Simulation summary

| formula | symmetry | system | functional | remark | E_strained − E_unstrained [meV atom⁻¹] | average in-plane stress (σxx + σyy)/2 (tensile > 0) [GPa] |
|---|---|---|---|---|---|---|
| K2PdHg2Cl8 | C2/m, no. 12 | +3% biaxial strain in (100), no Poisson relaxation | CHGNet 0.3.0+D3(BJ) (machine-learned potential) | doubtful: it relaxed to a cell whose proportions differ from the given one's by over 8% | 3.282 | 0.597 |